Computed values

aqueous Si-N scission with OH⁻ as the etching species (SiF3-N(CH3)2 cluster for SiCN) (associative pathway, 3 additional explicit waters, etchant concentration 1 mol/L) was studied in ωB97M-V/SMD//B3LYP-D4 (remark: this method missed its lab check; no saddle was found, so a constrained structure stands in for it), where its ΔEel(separated reactants → TS4, Si–N scission) equals -130.3 kJ mol⁻¹.